DFT results

According to PBEsol, NiPtIr12 in P-1 has a lowest ω_opt(Γ) (< 0 if imaginary) of 95.80 cm-1.